DFT results

compound, symmetry, theory, interband ε2 at 3 eV, interband ε2 at 5 eV
EuPd2Si2, I4/mmm, r²SCAN, 6.4, 6.6